DFT results

HSE06 gives the Ti_Si defect in diamond cubic Si in Fd-3m (charge -1, spin 1/2, about D2d symmetry, nucleus: Si with 4 Si at 2.34 to 2.36 Å, 5.98 Å from the atom with the most spin, mean of 8 alike) (remark: sensitive to the k-mesh; the isotropic part lacks core polarization) an isotropic ²⁹Si hyperfine coupling a of 1.06 MHz and an axial ²⁹Si hyperfine coupling b (A∥ = a + 2b) of -0.10 MHz.

HSE06 gives F on C's site next to a vacancy of Si in 4H-SiC in P63mc (4H polytype, charge 0, spin 1/2, on the hexagonal site of C and the quasi-cubic site of Si, about C1 symmetry, nucleus: Si with 4 C at 1.83 to 1.90 Å, 1.83 Å from the atom with the most spin, the 3rd highest in isotropic coupling's size of 3 such) (remark: the isotropic part lacks core polarization) an isotropic ²⁹Si hyperfine coupling a of 28.6 MHz and an axial ²⁹Si hyperfine coupling b (A∥ = a + 2b) of -1.32 MHz.

HSE06 predicts that P on Si's site next to interstitial H in beta-Si3N4 in P63/m (charge -1, spin 1/2, about C1 symmetry, nucleus: Si with 4 N at 1.74 to 1.75 Å, 3.0 Å from the atom with the most spin) (remark: this charge is never the stable one; the isotropic part lacks core polarization) has an isotropic ²⁹Si hyperfine coupling a of -33.2 MHz and an axial ²⁹Si hyperfine coupling b (A∥ = a + 2b) of -1.69 MHz.

r2SCAN on HSE06 geometries gives the (F_O–As_Si) defect complex in α-quartz SiO2 in P3_221 (charge +1, spin 1/2, about C1 symmetry, nucleus: Si with 4 O at 1.59 to 1.67 Å, 3.02 Å from the atom with the most spin) (remark: this charge is never the stable one; the isotropic part lacks core polarization) an isotropic ²⁹Si hyperfine coupling a of 5.88 MHz and an axial ²⁹Si hyperfine coupling b (A∥ = a + 2b) of 0.29 MHz.

PBEsol on HSE06 geometries gives the (V_N–O_N) defect complex in sinoite (Si2N2O) (charge +1, spin 1/2, about C1 symmetry, nucleus: Si with 1 O at 1.62 Å and 2 N at 1.71 to 1.73 Å, 3.31 Å from the atom with the most spin) (remark: this charge is never the stable one; the isotropic part lacks core polarization) an isotropic ²⁹Si hyperfine coupling a of -234 MHz and an axial ²⁹Si hyperfine coupling b (A∥ = a + 2b) of -16.9 MHz.